compound  symmetry  system  method  max. displacement of host atoms [Å]
Ba3YNb2O9  P-3m1  Nb(i)⁰ center, 30-atom supercell  PBEsol  0.503